DFT results

According to B2GP-PLYP-D3(BJ)//ωB97X-D3(BJ), gaseous BMeBr2 (name: dibromo(methyl)borane) (remark: not checked against measurements) has an adiabatic electron affinity (EA_a) of 0.33 eV and an E(neutral) − E(anion) at the anion's equilibrium geometry of 1.39 eV.
According to r2SCAN-D4//ωB97X-D3(BJ), gaseous TaH2F (name: fluorodihydridotantalum) (remark: not checked against measurements; a ground state's spin is unsure) has an adiabatic electron affinity (EA_a) of 0.73 eV and an E(neutral) − E(anion) at the anion's equilibrium geometry of 1.11 eV.
At the CCSD(T)//ωB97X-D3(BJ) level, gaseous GaMe2(nPr) (name: dimethyl(propyl)gallium) (remark: not checked against measurements; the ion is at best metastable) shows an adiabatic electron affinity (EA_a) of -0.06 eV and an E(neutral) − E(anion) at the anion's equilibrium geometry of 0.70 eV.
At the CCSD(T)//ωB97X-D3(BJ) level, gaseous Ir(SiH3)(CO) (name: carbonyl(silyl)iridium) (remark: not checked against measurements; includes a large, rough spin-orbit shift) shows an adiabatic electron affinity (EA_a) of 2.01 eV.
According to B2GP-PLYP-D3(BJ)//ωB97X-D3(BJ), gaseous AlMe(OH2) (name: aqua(methyl)aluminium) (remark: not checked against measurements; more diffuse functions might bind the anion more; the ion is at best metastable; a dipole-bound anion wouldn't show in this basis) has an electron affinity (adiabatic, anion in loosely held pieces) of -0.03 eV.
According to r2SCAN-D4//ωB97X-D3(BJ), gaseous SiHEt (name: ethylhydridosilicon) (remark: this method's mean absolute error is over its lab check's limit) has an adiabatic electron affinity (EA_a) of 1.00 eV.
According to ωB97M-V//ωB97X-D3(BJ), gaseous TiMeCl (name: chloro(methyl)titanium) (remark: not checked against measurements; a ground state's spin is unsure) has an adiabatic electron affinity (EA_a) of 0.97 eV and an E(neutral) − E(anion) at the anion's equilibrium geometry of 1.02 eV.
According to ωB97M-V//ωB97X-D3(BJ), gaseous CF2ClBr (name: bromochlorodifluoromethane) (remark: not checked against measurements) has an adiabatic electron affinity (EA_a) of 1.02 eV and an E(neutral) − E(anion) at the anion's equilibrium geometry of 3.01 eV.